When Hf2S8TiZr (P2/m, no. 10) (+1.5% strain applied along the [010] axis) is calculated with GW (G₀W₀@PBE), the calculated minimum direct band gap is 1.431 eV. When Ba2ZrTiO6 (P4mm) (started as P4mm) is calculated with HSEsol, the calculated minimum direct band gap is 3.927 eV. When ordered Sn0.125Si0.875C (P3m1, no. 156) is calculated with HSE06@PBE, the calculated minimum direct band gap is 3.569 eV. When AgBiCl2O (Cmcm, no. 63) is calculated with PBEsol+D3(BJ), the calculated minimum direct band gap is 0.937 eV. When zincblende MgTe is calculated with GGA-PBE, the calculated minimum direct band gap is 2.321 eV. In the lab, it shows a band gap of 3.4 eV (zincblende, direct, low temperature). When BiLi2NbO6 (R3, no. 146) is calculated with HSE06@PBE, the calculated minimum direct band gap is 2.848 eV. We ran PBE+D3(BJ) on ZrPtS4 (C2/m) (-0.75% biaxial strain in the (100) plane) and found that its calculated minimum direct band gap is 0.676 eV. When AsLiO6Zr2 (P4/mmm, no. 123) (keeping the LiSbZr2O6 lattice) is calculated with GGA-PBE, the calculated minimum direct band gap is 1.081 eV.